| compound | symmetry | case | functional | remark | result | experimental value |
|---|---|---|---|---|---|---|
| Li2PdI6 | P-31m | - | rVV10 | - | formation energy -0.95 eV per atom | - |
| NbIn | I4/mmm | Tl substituting for In, 1 in 12 | r²SCAN+SOC | doubtful: it includes the strain energy of another functional's geometry | substitution energy 0.47 eV | - |
| CdS | R3m | - | r²SCAN+D3(BJ)-ATM | - | formation energy -0.85 eV per atom | CdS (hexagonal, P63mc): formation enthalpy = -149.4 kJ/mol (298 K) |
| 1T-silicon ditelluride | - | Cd<sub>Si</sub>, 1 of 9 replaced | vdW-DF3-opt1 | doubtful | density of states within about 0.4 eV of the Fermi level 0.455 states/eV per atom | - |
| Co<sub>6</sub>NbTi | Fm-3m | Zr<sub>Ti</sub>, 1 of 4 replaced | r²SCAN-L | doubtful: it includes the strain energy of another functional's geometry | substitution energy 0.43 eV | - |
| TeSe<sub>2</sub> | R-3m | sheet, thickness 1 layer | HSE06+D3 | - | mean distance to the nearest neighbour 2.789 Å; height between the outermost atoms 3.272 Å; lattice constant a 3.913 Å | - |
| Mg<sub>2</sub>SiO<sub>4</sub> (magnesium orthosilicate) | Cmc2<sub>1</sub> | Ru<sub>Si</sub>, 1 of 6 replaced | r²SCAN+D3(BJ)-ATM | - | substitution energy 5.42 eV | - |
| FeScLa<sub>2</sub>O<sub>6</sub> | P-1 | neutral v<sub>La</sub>, supercell of 30 atoms | HISS | not the ground state; doubtful: the run may have ended in a false, metastable or unconverged electronic or spin state | calculated widest gap near the Fermi level 1.906 eV; calculated gap between filled and empty levels 1.906 eV; net spin moment of the cell 10 μB | - |
| rutile vanadium dioxide | - | Lu<sub>V</sub>, 1 of 8 replaced | PBEsol+U | - | density of states within about 0.4 eV of the Fermi level 0.175 states/eV per atom; spin polarisation near the Fermi level 99.45 %; net spin moment of the cell 6 μB; largest spin moment on one atom 1.129 μB | - |
| BaBePH | P3m1 | - | HSE06 | - | bulk modulus 62 GPa | - |
| Fe2Ir | Cmcm | (001) surface, 4.0 Å film | LDA | not the ground state | density of states within about 0.2 eV of the Fermi level 1.776 states/eV per atom; spin polarisation near the Fermi level -20.36 %; largest spin moment on one atom 2.409 μB | - |
| GeS<sub>2</sub> (germanium disulfide) | P4<sub>2</sub>/nmc | Re<sub>Ge</sub>, 1 of 8 replaced | rVV10 | doubtful | substitution energy 0.94 eV | - |
| Ga<sub>4</sub>ZnIr<sub>3</sub>Ca<sub>2</sub> | P-4m2 | Cd<sub>Ga</sub> (site 2 of 3), 1 of 16 replaced | PET-MAD-S 1.6 (machine-learned potential) | - | substitution energy 1.45 eV | - |
| ReOCl<sub>4</sub> | I4 | P<sub>O</sub>, 1 of 5 replaced | LDA | - | net spin moment of the cell 4 μB; largest spin moment on one atom 0.631 μB | - |
| IrRh2Pt | R-3m | - | PET-OMat-S (machine-learned potential) | without LO-TO splitting | highest zone-center phonon frequency 221 cm⁻¹ | - |
| AlFe<sub>3</sub>Sc<sub>2</sub> | P6<sub>3</sub>/mmc | - | r2SCAN | - | density of states within about 0.4 eV of the Fermi level 0.843 states/eV per atom; spin polarisation near the Fermi level -37.44 %; largest spin moment on one atom 2.383 μB | - |
| Au<sub>2</sub>Pt<sub>3</sub> | - | (0001) film, t<sub>film</sub> ≈ 12 Å, surface ∥ parent {111}_cubic, outermost Pt → Ni | LDA | - | density of states within about 0.2 eV of the Fermi level 1.732 states/eV per atom; spin polarisation near the Fermi level -75.30 %; largest spin moment on one atom 0.638 μB | - |
| ordered PbS<sub>0.75</sub>Te<sub>0.25</sub> | Cm | - | HSE06 | - | calculated widest gap near the Fermi level 0.751 eV; calculated gap between filled and empty levels 0.751 eV | - |
| Al<sub>3</sub>ZnScHf | R3m | - | r2SCAN | - | density 5.985 g/cm³; mean distance to the nearest neighbour 2.758 Å; mean distance from Sc to its 16 nearest neighbours 3.116 Å; mean distance from Hf to its 16 nearest neighbours 3.115 Å | - |
| KNaPdS2 | Cmc21 | (010) surface, 22.0 Å film | PBEsol | - | electron affinity 3.38 eV | - |
| PtCs<sub>4</sub>O<sub>4</sub> | - | (010) film, thickness ≈ 13 Å, indices referred to the ordered cell, S substituted for the outermost O | PBEsol | - | mean distance to the nearest neighbour 2.367 Å; height between the outermost atoms 13.75 Å; distance from a replaced site to the nearest atom of the rest of the film 2.347 Å | - |
| BaH<sub>4</sub>O<sub>3</sub> | Pmc2<sub>1</sub> | neutral v<sub>O</sub> (4-fold site), vs. pure elements, 32 atoms/cell | HSE06 | - | formation energy 3.73 eV | - |
| Ag<sub>3</sub>Zr<sub>3</sub>S<sub>8</sub> | R-3m | Li<sub>Ag</sub> (6-fold site), 1 of 6 replaced | PET-OMat-S (machine-learned potential) | - | substitution energy -2.07 eV | - |
| Hg<sub>2</sub>CdZnS<sub>3</sub>Se | Pm | - | optB86b-vdW | doubtful: it includes the strain energy of another functional's geometry | energy of mixing from Cd2Hg2S3Se and Zn2Hg2S3Se in the Pm structure 3.597 meV/atom | - |
| In<sub>5</sub>Hf<sub>4</sub>Mg | P4/mmm | neutral In<sub>Mg</sub>, supercell of 40 atoms | r2SCAN | - | density of states within about 0.4 eV of the Fermi level 0.524 states/eV per atom | - |
| TaO2 | I41/a | (110) surface, 3.4 Å film | PBEsol | - | work function 5.37 eV | - |
| ZnTi<sub>6</sub>Te<sub>2</sub>(10-10) slab | P-62m | 18.3 Å thin film | r²SCAN+rVV10+SOC | - | density of states within about 0.2 eV of the Fermi level 0.956 states/eV per atom | - |
| MnPbNa<sub>2</sub>Br<sub>6</sub> | R3 | - | HISS | - | calculated widest gap near the Fermi level 4.319 eV; calculated gap between filled and empty levels 4.319 eV; largest spin moment on one atom 4.698 μB | - |
| HgCa<sub>2</sub>I<sub>4</sub> | R-3m | sheet, 2 layers thick | HSE06 | - | electron affinity 2.50 eV | - |
| Cu<sub>2</sub>GeSe<sub>2</sub>Te(100) slab | Imm2 | 8.1 Å thin film | mBEEF | - | electron affinity 5.09 eV | - |
| Co2Al5 | P63/mmc | Pd substituting for Al (next to 6 Al and 6 Co), 1 in 20 | r²SCAN+rVV10 | - | density of states within about 0.4 eV of the Fermi level 0.357 states/eV per atom | - |
| Zr<sub>2</sub>Mg | - | (10-11) film, ~14 Å thick, outermost Mg replaced by In | LDA | - | work function 4.13 eV | - |